compound & space group & case & observed & theory & calculated electronic band gap [eV] \\
\hline
In3Ga3PSb5 & Pm & +2.4% [001] uniaxial strain & - & PBEsol & 0.00 \\
Cs2CdClI3 & Immm & - & - & BEEF-vdW & 1.79 \\
C8H2Cl4O4 & C2/m & pressurized to 1.5 GPa & - & DD-r2SCANH & 5.90 \\
DyLi2Pb & Fm-3m & - & - & PBEsol+SOC & 0.00 \\
Al2GaP2As & I4mm & +0.5% biaxial strain in the (110) plane & - & HSE03 & 0.00 \\
hexagonal Cr2N & - & - & band gap 0 eV (metallic, no gap) & OFR2 & 0.00 \\
BeCdHgSe3 & P3m1 & +0.5% biaxial strain parallel to (0001) & - & GLLB-SC & 1.04 \\
C4H4N8O2 & P21/c & -2.4% uniaxial strain along [001] & - & r²SCAN & 2.45 \\